At the rev-vdW-DF2 level, the H adatom on Pt(111) (5 H* per cell, areal density 10.6 nm⁻², weakest-binding H at its minimum-energy site, other H* staying adsorbed) shows a vertical offset of H above the highest atoms of the clean substrate of 1.64 angstrom, a distance from the hydrogen atom to its nearest platinum neighbor of 1.57 angstrom, a distance from H to its nearest H neighbor in the adlayer of 3.30 angstrom and a Bader net atomic charge Q(H) of 0.04 e.

According to rev-vdW-DF2, atomic H on the Si/Ti-terminated TiSi(210) surface (axes b < c < a, the most weakly bound atom of an adsorbed layer of 10.3 H atoms/nm² (10 per cell), with the others left on the surface, most stable site) has a vertical offset of H above the highest atoms of the clean substrate of 1.08 angstrom, a distance from the hydrogen atom to its nearest silicon neighbor of 1.63 angstrom, a distance from the hydrogen atom to its nearest titanium neighbor of 2.02 angstrom, a distance from H to its nearest H neighbor in the adlayer of 2.28 angstrom and a Bader net atomic charge Q(H) of -0.58 e.

According to rev-vdW-DF2, the H adatom on Mo(100) (1.3 hydrogen atoms per square nanometre, energetically most favourable site) has a vertical offset of H above the highest atoms of the clean substrate of 1.44 angstrom, a distance from the hydrogen atom to its nearest molybdenum neighbor of 1.92 angstrom and a Bader net atomic charge Q(H) of -0.43 e.